Computed values

We ran PBEsol+SOC on VMnFeAl (F-43m) and found that its theoretical electronic band gap is 0.00 eV. When Lu₂InSi₂ (Immm) (fixed Lu₂AlSi₂ cell) is calculated with HSE06 hybrid DFT, the theoretical electronic band gap is 0.00 eV. We ran DFT (PBEsol) on NiPd₇Al₈ (Cm) and found that its theoretical electronic band gap is 0.00 eV. When a 2D sheet of ScSb₃Se₄Te₂ is calculated with HSE06 hybrid DFT, the theoretical electronic band gap is 1.34 eV.